DFT results

Within r2SCAN+rVV10, perovskite SrHfO$_3$ with 1 substitutional Sc_Hf and 1 interstitial H in 8 formula units (minimum-energy configuration among those examined, symmetry P1, at zero applied stress) (remark: not checked against measurements) is found to have a calculated E$_g$ of 4.70 eV.
Within transition-state theory on RPBE//r2SCAN+rVV10, the etch step *PtF5 + *F → PtF6(g) (the Pt is an adatom, and takes F from the terrace) on Pt(111) with 8.4×10¹⁴ cm⁻² F adsorbed on the terrace (1.07 nm² surface cell) (remark: not checked against measurements; its electronic state is in doubt; the products lie above the transition state) is found to have a log10 of the barrier-crossing rate constant in s⁻¹ from the initial state, 25 °C of -0.5, a log10 of the barrier-crossing rate constant in s⁻¹ from the initial state, 250 °C of 5.0 and a log10 of the barrier-crossing rate constant in s⁻¹ from the initial state, 600 °C of 7.9.
Slip on (001) with slip vector [010] in TaAl$_3$ (I4/mmm) (interlayer distance across the slip plane: 2.13 Å) was studied in LDA on r2SCAN geometries (remark: not checked against measurements), where its unstable stacking fault energy γ$_{usf}$ with relaxation only normal to the slip plane equals 2561 mJ/m².
Within scalar-relativistic ωB97M-V, the isolated neutral Ag–Ba diatomic system (lowest-energy electronic solution found, vs. two non-interacting atoms) (remark: not checked against measurements) is found to have a V(r = 0.35 Å) of 9488.3 eV, a V(r = 0.4 Å) of 6614.9 eV, a V(r = 0.45 Å) of 4779.0 eV, a V(r = 0.5 Å) of 3528.0 eV, a V(r = 0.6 Å) of 1977.8 eV and a V(r = 0.7 Å) of 1154.5 eV.